Computed values

Task: estimate the HSE06+rVV10 on r2SCAN+rVV10 geometries result for one Hf atom on free-standing monolayer 1T-PtSe2 with one Se vacancy in the upper face (remark: the same calculation in r2SCAN+rVV10 missed its lab check; may not be converged).
Answer: energy relative to the free atom (at the transition state for passing through) -4.17 eV

Q: What does r2SCAN+rVV10 give for one Cr atom on free-standing monolayer GaSe with one Se vacancy in the upper face (remark: this method missed its lab check; the highest hop lies on one face, not in the crossing)?
A: The energy relative to the free atom (at the transition state for passing through) is -0.99 eV, the energy relative to bulk Cr (at the transition state for passing through) is 2.76 eV and the energy relative to an adatom on the pristine sheet (at the transition state for passing through) is -0.11 eV.

Task: estimate the rev-vdW-DF2 on r2SCAN+rVV10 geometries result for one Hf atom on free-standing monolayer 1T-ZrS2 with one S vacancy in the upper face (remark: the same calculation in r2SCAN+rVV10 missed its lab check; may not be converged).
Answer: energy relative to the free atom (at the transition state for passing through) -4.00 eV and energy relative to an adatom on the pristine sheet (at the transition state for passing through) 1.61 eV

Q: What does HSE06+rVV10 on r2SCAN+rVV10 geometries give for a single Au atom on free-standing 1H-MoS2 monolayer with a double O_S substitution at one S column (remark: the same calculation in r2SCAN+rVV10 missed its lab check)?
A: The energy relative to the free atom (at the transition state for passing through) is 4.21 eV and the energy relative to an adatom on the pristine sheet (at the transition state for passing through) is 5.01 eV.

Q: What does r2SCAN+rVV10 give for 1T-PtSe2 monolayer, free-standing, with adjacent upper-face and lower-face Se vacancies at minimum separation and one Ta atom (remark: this method missed its lab check; may not be converged)?
A: The energy relative to the free atom (at the transition state for passing through) is -7.51 eV and the energy relative to bulk Ta (at the transition state for passing through) is 0.79 eV.

Task: estimate the HSE06+rVV10 on r2SCAN+rVV10 geometries result for 1T-ZrS2 monolayer, free-standing, with adjacent upper-face and lower-face S vacancies at minimum separation and one Ta atom (remark: the same calculation in r2SCAN+rVV10 missed its lab check; includes a lasting relaxation of the sheet; the empty opening is metastable).
Answer: energy relative to the free atom (at the transition state for passing through) -4.96 eV and energy relative to an adatom on the pristine sheet (at the transition state for passing through) 0.71 eV

Task: estimate the HSE06+rVV10 on r2SCAN+rVV10 geometries result for single bismuth atom on free-standing graphene with a divacancy whose 4 rim atoms alternate N, O, N, ... (remark: the same calculation in r2SCAN+rVV10 missed its lab check; may not be converged; the highest hop lies on one face, not in the crossing).
Answer: energy relative to the free atom (at the transition state for passing through) 1.42 eV and energy relative to an adatom on the pristine sheet (at the transition state for passing through) 1.62 eV

Q: What does RPBE on r2SCAN+rVV10 geometries give for lone yttrium atom on a free-standing one-layer 1H-MoS2 membrane with a top-side S vacancy dimer (remark: the same calculation in r2SCAN+rVV10 missed its lab check; the top is a crossing of two electronic states)?
A: The energy relative to the free atom (at the transition state for passing through) is 0.03 eV and the energy relative to an adatom on the pristine sheet (at the transition state for passing through) is 1.83 eV.